{"compound": "Ta2RhCo", "space_group": "P4/mmm, no. 123", "method": "DFT (PBEsol)", "unit cell dimension a [Å]": 2.808, "lattice constant c [Å]": 7.362, "crystallographic density Dx [g/cm^3]": 14.98, "average nearest-neighbor distance ⟨dNN⟩ [Å]": 2.676}
{"compound": "TaIrNiZn", "space_group": "I-4m2, no. 119", "method": "DFT (PBEsol)", "density of states N(E) averaged over approximately EF ± 0.2 eV [states/eV per atom]": 0.436, "average vF [10⁵ m/s]": 1.970, "Voigt–Reuss–Hill shear modulus [GPa]": 72.29, "Hill Young's modulus EH [GPa]": 197.2, "elastic stiffness c11 [GPa]": 266.0, "elastic stiffness c12 [GPa]": 227.4}